According to r2SCAN+SOC, Ti2RhC (R-3m) has an electronic density of states near the Fermi level (within about 0.2 eV) of 0.607 states/eV per atom and a mean carrier speed at the Fermi energy of 3.389 10⁵ m/s. According to HSE06, the (001) surface of CaMg4Pd2 (P42/mnm) (11.0 Å film) has a work function φ of 3.68 eV. According to r2SCAN+rVV10, the (010) surface of In4NP2As (Cm) (6.0 Å film) has a specific surface energy of 0.82 J m-2. At the r²SCAN level, calcium scandium sulfide (CaScS2) (R-3m) shows a lattice parameter a of 3.806 Å and a cell length c of 19.09 Å. According to HSE06, the (001) surface of NaScGe2O6 (C2/c) (8.0 Å film) has a theoretical direct band gap of 3.474 eV. According to MACE-MPA-0 (machine-learned potential), a sulfur-on-oxygen substitution (S_O) (next to 2 Ca and 2 Sn) in calcium tin oxide (Ca3Sn2O7) (Cmc21) (1 in 14) has a substitutional energy of 3.27 eV. At the optB88-vdW level, Al substituting for Pb (next to 6 Te) in Pb7S2Te5 (P-1) (1 in 14) (remark: doubtful: it includes the strain energy of another functional's geometry) shows a substitutional energy of 0.51 eV. At the r2SCAN-L level, Sn2Si6C7Ge (Cm) shows an electronic density of states near the Fermi level (within about 0.4 eV) of 0.063 states/eV per atom. According to PBEsol, a neutral B interstitial in Sc4Si3 (I-43d) (28-atom cell) has an electronic density of states near the Fermi level (within about 0.4 eV) of 0.547 states/eV per atom. At the HSE12s level, strontium silicide (Sr2Si3) (Cmcm) shows a theoretical Eg of 0.00 eV. At the HSE06 level, the (100) surface of Sr-In-Al compound Sr6InAl (I4/mmm) (14.3 Å film) (remark: doubtful: it includes the strain energy of another functional's geometry) shows a specific surface energy of 0.42 J m-2. According to HSE06, a lead-on-tantalum substitution (Pb_Ta) (next to 4 Mo and 4 W) in Ta-W-Mo compound Ta4W3Mo (Pmmm) (1 in 16) has a substitutional energy of 2.38 eV. At the HSE06 level, the Ag-Rh-Co-Al compound Ag3Rh3Co6Al4 (Cm) (remark: doubtful: it includes the strain energy of another functional's geometry) shows a formation energy per atom of -0.32 eV atom⁻¹. At the N12 level, Na6AsPS8 (Pm) shows a formation energy per atom of -0.73 eV atom⁻¹. At the r2SCAN+rVV10 level, SrIrCoB2 (I-4m2) shows an electronic density of states near the Fermi level (within about 0.2 eV) of 0.202 states/eV per atom. At the vdW-DF level, the (11-20) surface of La-Ir-Al compound LaIrAl2 (R3m) (6.5 Å film) shows an electronic density of states near the Fermi level (within about 0.2 eV) of 0.725 states/eV per atom. At the PBEsol level, TbTl3 (Pm-3m) (remark: not the ground state) shows a net magnetization of 1.44 μB/atom. According to HSE06, a neutral Y-on-Bi antisite in YBiO2F2 (P-4m2) (24-atom cell, from the pure elements) (remark: doubtful: it includes the strain energy of another functional's geometry) has a defect formation energy of -7.00 eV. According to SevenNet-l3i5 (machine-learned potential), Nb6MoW (Cmmm) has an average volume per atom of 17.8 Å³ per atom. According to r²SCAN, the Nb-Fe-Pt compound Nb14FePt (P4/mmm) has an electronic density of states near the Fermi level (within about 0.4 eV) of 0.824 states/eV per atom. According to HSE06, Al substituting for Ga in Mg2RuGa3 (R-3m) (1 in 12) has an electronic density of states near the Fermi level (within about 0.4 eV) of 0.320 states/eV per atom. At the r²SCAN level, the (11-20) surface of SrHSBr (P63mc) (4.7 Å film) shows an ionization energy of 6.61 eV. At the r²SCAN level, an arsenic-on-silicon substitution (As_Si) in hafnium manganese silicide (HfMnSi) (Pnma) (25% As) shows an electronic density of states near the Fermi level (within about 0.4 eV) of 0.592 states/eV per atom, a spin polarisation near the Fermi level of -21.37 %, a total spin moment per cell of 9.719 Bohr magnetons and a maximum local spin moment of 2.784 Bohr magnetons. According to PBEsol, the (010) surface of cobalt titanium rhodium selenide (CoTiRhSe4) (Cm) (5.2 Å film) has a net magnetization of 0.06 μB/atom. At the r²SCAN level, a zinc-on-silver substitution (Zn_Ag) in Pt-Ag compound PtAg3 (Pm-3m) (1 in 24) shows an electronic density of states near the Fermi level (within about 0.4 eV) of 0.257 states/eV per atom. According to r²SCAN, the (010) surface of Au-Sn compound Au3Sn2 (Fdd2) (10.4 Å film) has a specific surface energy of 0.44 J m-2. According to PBEsol, a neutral cobalt vacancy (V_Co) (site 2 of 4) in Nb-Co-Al compound NbCo9Al2 (P4/mmm) (48-atom cell) has an electronic density of states near the Fermi level (within about 0.4 eV) of 1.276 states/eV per atom, a spin polarisation near the Fermi level of -55.73 %, a total spin moment per cell of 35.44 Bohr magnetons and a maximum local spin moment of 1.461 Bohr magnetons. According to LDA, the (100) surface of Ca-Mg-Y compound Ca2Mg5Y (I4/mmm) (8.0 Å film) has a work function φ of 3.45 eV. According to HSE06, a tin-on-chromium substitution (Sn_Cr) in chromium indium telluride (Cr2InTe4) (I41/amd) (1 in 8) has a substitutional energy of 1.19 eV. At the HSE06 level, SrCaO4 (C2/m) shows a theoretical direct band gap of 4.445 eV. According to r²SCAN, ZnCd2Hg4STe6 (Cm) has a formation energy per atom of -0.35 eV atom⁻¹. According to optB88-vdW, the (0001) surface of Fe-Ni compound Fe2Ni7 (P-31m) (18.1 Å film) has a theoretical Eg of 0.00 eV.